{"compound": "RuCu8", "space_group": "I4/mmm", "method": "PET-OMat-S (machine-learned potential)", "elastic stiffness coefficient c44 [GPa]": 86.31, "Poisson's ratio (Voigt–Reuss–Hill average)": 0.355, "longitudinal sound velocity vl (polycrystalline) [km s⁻¹]": 4.870, "vt (polycrystal) [km s⁻¹]": 2.308, "θD from elastic constants [K]": 336.3}
{"compound": "CoFe₃Ni₄", "space_group": "P4/mmm", "method": "PET-OMat-S (machine-learned potential)", "elastic stiffness coefficient c44 [GPa]": 122.6, "Poisson's ratio (Voigt–Reuss–Hill average)": 0.288, "longitudinal sound velocity vl (polycrystalline) [km s⁻¹]": 5.799, "vt (polycrystal) [km s⁻¹]": 3.162, "θD from elastic constants [K]": 470.7}
{"compound": "Ti₄FeC₂N₃", "space_group": "R3m", "method": "PET-OMat-S (machine-learned potential)", "elastic stiffness coefficient c44 [GPa]": 173.1, "Poisson's ratio (Voigt–Reuss–Hill average)": 0.237, "longitudinal sound velocity vl (polycrystalline) [km s⁻¹]": 9.499, "vt (polycrystal) [km s⁻¹]": 5.578, "θD from elastic constants [K]": 871.9}
{"compound": "VIr₇", "space_group": "P6̄m2", "method": "SevenNet-l3i5 (machine-learned potential)", "elastic stiffness coefficient c44 [GPa]": 96.56, "Poisson's ratio (Voigt–Reuss–Hill average)": 0.338, "longitudinal sound velocity vl (polycrystalline) [km s⁻¹]": 4.797, "vt (polycrystal) [km s⁻¹]": 2.375, "θD from elastic constants [K]": 326.6}
{"compound": "KFeF6", "space_group": "R-3", "method": "r2SCAN meta-GGA", "elastic stiffness coefficient c44 [GPa]": 8.88, "largest local magnetic moment (spin contribution) [μ_B]": 2.506, "Poisson's ratio (Voigt–Reuss–Hill average)": 0.267, "longitudinal sound velocity vl (polycrystalline) [km s⁻¹]": 3.506, "vt (polycrystal) [km s⁻¹]": 1.978, "θD from elastic constants [K]": 276.0}
{"compound": "ZnSiO₃ ilmenite", "method": "PET-OMat-S (machine-learned potential)", "elastic stiffness coefficient c44 [GPa]": 21.36, "Poisson's ratio (Voigt–Reuss–Hill average)": 0.351, "longitudinal sound velocity vl (polycrystalline) [km s⁻¹]": 7.217, "vt (polycrystal) [km s⁻¹]": 3.458, "θD from elastic constants [K]": 549.7}
{"compound": "TiTaMoCo", "space_group": "F4̄3m", "method": "r2SCAN meta-GGA", "elastic stiffness coefficient c44 [GPa]": 81.89, "Poisson's ratio (Voigt–Reuss–Hill average)": 0.295, "longitudinal sound velocity vl (polycrystalline) [km s⁻¹]": 5.670, "vt (polycrystal) [km s⁻¹]": 3.058, "θD from elastic constants [K]": 414.2}
{"compound": "Ca₃CuN₂O", "space_group": "P4/mmm", "method": "SevenNet-l3i5 (machine-learned potential)", "elastic stiffness coefficient c44 [GPa]": 31.41, "Poisson's ratio (Voigt–Reuss–Hill average)": 0.278, "longitudinal sound velocity vl (polycrystalline) [km s⁻¹]": 6.095, "vt (polycrystal) [km s⁻¹]": 3.381, "θD from elastic constants [K]": 450.7}
{"compound": "BaMgBi₂", "space_group": "I4/mmm", "method": "DFT (PBEsol)", "elastic stiffness coefficient c44 [GPa]": 23.99, "Poisson's ratio (Voigt–Reuss–Hill average)": 0.210, "longitudinal sound velocity vl (polycrystalline) [km s⁻¹]": 3.021, "vt (polycrystal) [km s⁻¹]": 1.831, "θD from elastic constants [K]": 187.6}
{"compound": "Zr₃VSb₂As₂", "space_group": "P6̄m2", "method": "SevenNet-0 (machine-learned potential)", "elastic stiffness coefficient c44 [GPa]": 51.56, "Poisson's ratio (Voigt–Reuss–Hill average)": 0.390, "longitudinal sound velocity vl (polycrystalline) [km s⁻¹]": 4.145, "vt (polycrystal) [km s⁻¹]": 1.760, "θD from elastic constants [K]": 213.2}
{"compound": "MgHgSn₂P₄", "space_group": "I4̄", "method": "PET-OMAD-S (machine-learned potential)", "elastic stiffness coefficient c44 [GPa]": 39.17, "Poisson's ratio (Voigt–Reuss–Hill average)": 0.295, "longitudinal sound velocity vl (polycrystalline) [km s⁻¹]": 4.510, "vt (polycrystal) [km s⁻¹]": 2.430, "θD from elastic constants [K]": 276.8}
{"compound": "LuAg₄", "space_group": "I4/m", "method": "PET-OMAD-S (machine-learned potential)", "elastic stiffness coefficient c44 [GPa]": 61.59, "Poisson's ratio (Voigt–Reuss–Hill average)": 0.367, "longitudinal sound velocity vl (polycrystalline) [km s⁻¹]": 3.341, "vt (polycrystal) [km s⁻¹]": 1.532, "θD from elastic constants [K]": 195.0}
{"compound": "Pt₃Mg", "space_group": "I4/mmm", "method": "MACE-MPA-0 (machine-learned potential)", "elastic stiffness coefficient c44 [GPa]": 77.21, "Poisson's ratio (Voigt–Reuss–Hill average)": 0.326, "longitudinal sound velocity vl (polycrystalline) [km s⁻¹]": 3.896, "vt (polycrystal) [km s⁻¹]": 1.982, "θD from elastic constants [K]": 264.7}
{"compound": "Be₄ZnS₅", "space_group": "I4̄m2", "method": "PET-OMat-S+D3(BJ) (machine-learned potential)", "elastic stiffness coefficient c44 [GPa]": 71.91, "Poisson's ratio (Voigt–Reuss–Hill average)": 0.245, "longitudinal sound velocity vl (polycrystalline) [km s⁻¹]": 7.693, "vt (polycrystal) [km s⁻¹]": 4.468, "θD from elastic constants [K]": 598.9}
{"compound": "Sc₄ZrHg", "space_group": "P4/mmm", "method": "PET-OMat-S (machine-learned potential)", "elastic stiffness coefficient c44 [GPa]": 43.29, "Poisson's ratio (Voigt–Reuss–Hill average)": 0.317, "longitudinal sound velocity vl (polycrystalline) [km s⁻¹]": 4.186, "vt (polycrystal) [km s⁻¹]": 2.166, "θD from elastic constants [K]": 252.2}
{"compound": "Co₂In₃", "space_group": "P3̄m1", "method": "PET-OMat-S (machine-learned potential)", "elastic stiffness coefficient c44 [GPa]": 47.54, "Poisson's ratio (Voigt–Reuss–Hill average)": 0.291, "longitudinal sound velocity vl (polycrystalline) [km s⁻¹]": 4.316, "vt (polycrystal) [km s⁻¹]": 2.343, "θD from elastic constants [K]": 297.3}
{"compound": "Mg₂NiLi", "space_group": "Fm3̄m", "method": "HSE06 hybrid DFT", "elastic stiffness coefficient c44 [GPa]": 39.08, "Poisson's ratio (Voigt–Reuss–Hill average)": 0.275, "longitudinal sound velocity vl (polycrystalline) [km s⁻¹]": 5.602, "vt (polycrystal) [km s⁻¹]": 3.121, "θD from elastic constants [K]": 412.3}
{"compound": "NbVN", "space_group": "P4/nmm", "method": "DFT (PBEsol)", "elastic stiffness coefficient c44 [GPa]": 124.9, "Poisson's ratio (Voigt–Reuss–Hill average)": 0.266, "longitudinal sound velocity vl (polycrystalline) [km s⁻¹]": 8.041, "vt (polycrystal) [km s⁻¹]": 4.543, "θD from elastic constants [K]": 668.2}
{"compound": "InAlB₂Sb₄", "space_group": "I4̄2m", "method": "DFT (PBEsol)", "elastic stiffness coefficient c44 [GPa]": 44.12, "Poisson's ratio (Voigt–Reuss–Hill average)": 0.275, "Vickers hardness predicted by an empirical model [GPa]": 5.338, "longitudinal sound velocity vl (polycrystalline) [km s⁻¹]": 4.532, "vt (polycrystal) [km s⁻¹]": 2.524, "θD from elastic constants [K]": 288.8}
{"compound": "HfIr₅Al₄", "space_group": "P4/mmm", "method": "PET-OMat-S (machine-learned potential)", "elastic stiffness coefficient c44 [GPa]": 92.89, "Poisson's ratio (Voigt–Reuss–Hill average)": 0.294, "longitudinal sound velocity vl (polycrystalline) [km s⁻¹]": 5.057, "vt (polycrystal) [km s⁻¹]": 2.732, "θD from elastic constants [K]": 372.9}
{"compound": "Mg₄PdZn₂", "space_group": "R3̄m", "method": "MACE-MPA-0 (machine-learned potential)", "elastic stiffness coefficient c44 [GPa]": 25.40, "Poisson's ratio (Voigt–Reuss–Hill average)": 0.275, "longitudinal sound velocity vl (polycrystalline) [km s⁻¹]": 4.497, "vt (polycrystal) [km s⁻¹]": 2.506, "θD from elastic constants [K]": 312.3}
{"compound": "La₂RhCuB₂N₂", "space_group": "P4̄m2", "method": "PET-OMat-S (machine-learned potential)", "elastic stiffness coefficient c44 [GPa]": 65.86, "Poisson's ratio (Voigt–Reuss–Hill average)": 0.303, "longitudinal sound velocity vl (polycrystalline) [km s⁻¹]": 5.652, "vt (polycrystal) [km s⁻¹]": 3.005, "θD from elastic constants [K]": 416.6}
{"compound": "WRhNi₂", "space_group": "I4/mmm", "method": "PET-OMat-S (machine-learned potential)", "elastic stiffness coefficient c44 [GPa]": 144.3, "Poisson's ratio (Voigt–Reuss–Hill average)": 0.322, "longitudinal sound velocity vl (polycrystalline) [km s⁻¹]": 5.355, "vt (polycrystal) [km s⁻¹]": 2.746, "θD from elastic constants [K]": 391.3}
{"compound": "In3Al3As2Sb4", "space_group": "P3m1", "system": "on the lattice of Ga3Al3As2Sb4", "method": "PET-OMAD-S (machine-learned potential)", "elastic stiffness coefficient c44 [GPa]": 18.68, "Poisson's ratio (Voigt–Reuss–Hill average)": 0.368, "longitudinal sound velocity vl (polycrystalline) [km s⁻¹]": 4.423, "vt (polycrystal) [km s⁻¹]": 2.022, "θD from elastic constants [K]": 226.5}